Calculated properties

[LDA] Sr3NF3 (space group Pm-3m): directionally averaged hole effective mass (harmonic mean) = 0.494 m_0, Hill-averaged shear modulus GH = 45.12 GPa, Hill Young's modulus EH = 112.3 GPa, single-crystal elastic constant C11 = 164.0 GPa, single-crystal elastic constant C12 = 27.79 GPa
[GGA-PBEsol] InNaRb2F6 (space group I4/m, No. 87) (remark: doubtful): directionally averaged hole effective mass (harmonic mean) = 3.647 m_0
[MS0] Bi2Au3Rb2Cs (space group R-3m, No. 166): directionally averaged hole effective mass (harmonic mean) = 0.391 m_0
[r²SCAN] AsSeCl (space group P21/m, No. 11): directionally averaged hole effective mass (harmonic mean) = 1.143 m_0
[LDA] RbKNa4H6 (space group C2/m): directionally averaged hole effective mass (harmonic mean) = 1.272 m_0, Hill-averaged shear modulus GH = 14.21 GPa, Hill Young's modulus EH = 34.58 GPa, highest zone-center phonon frequency of the computed cell = 964.7 cm⁻¹, mixing energy relative to KNa2H3 and RbNa2H3 in the Immm structure = 1.647 meV/atom, ν_VRH = 0.216
[r²SCAN] Zn2Cd3MgS6 (space group P3m1, No. 156): directionally averaged hole effective mass (harmonic mean) = 0.563 m_0
[HLE16] MgHe2TiF6 (space group Fm-3m, No. 225) (remark: doubtful): directionally averaged hole effective mass (harmonic mean) = 4.207 m_0
[HSE06] Pd4Ba4TeSe3 (space group Imm2, No. 44): directionally averaged hole effective mass (harmonic mean) = 0.153 m_0, mixing energy relative to BaPdTe and BaPdSe in the P63/mmc structure = 7.524 meV/atom
[r²SCAN] VTlF6 (space group R-3m, No. 166): directionally averaged hole effective mass (harmonic mean) = 1.180 m_0
[optB88-vdW] CaCsP (space group P4/nmm, No. 129): directionally averaged hole effective mass (harmonic mean) = 1.154 m_0, Hill-averaged shear modulus GH = 13.55 GPa, Hill Young's modulus EH = 34.73 GPa, single-crystal elastic constant C11 = 52.30 GPa, single-crystal elastic constant C12 = 11.41 GPa
[HSE06] SnScAgO4 (space group I-4, No. 82) (remark: doubtful): directionally averaged hole effective mass (harmonic mean) = 4.109 m_0
[PBEsol+SOC] Sc2CF2 (space group P-3m1, No. 164) (remark: doubtful): directionally averaged hole effective mass (harmonic mean) = 1.044 m_0
[GGA-PBEsol] Cd4MgBeSe5Te (space group Cm): directionally averaged hole effective mass (harmonic mean) = 0.292 m_0, Hill-averaged shear modulus GH = 16.61 GPa, Hill Young's modulus EH = 44.92 GPa, ν_VRH = 0.352, aggregate compressional wave velocity VP = 3.737 km/s
[GGA-PBEsol] YCN2F (space group Cmcm, No. 63): directionally averaged hole effective mass (harmonic mean) = 0.861 m_0, Hill-averaged shear modulus GH = 53.39 GPa, Hill Young's modulus EH = 133.7 GPa, ν_VRH = 0.252, aggregate compressional wave velocity VP = 6.146 km/s
[PBEsol+D3(BJ)] MgCa2B2O6 (space group C2/m, No. 12) (remark: doubtful): directionally averaged hole effective mass (harmonic mean) = 1.445 m_0
[r²SCAN] In2AlGaTe4 (space group Cm): directionally averaged hole effective mass (harmonic mean) = 0.485 m_0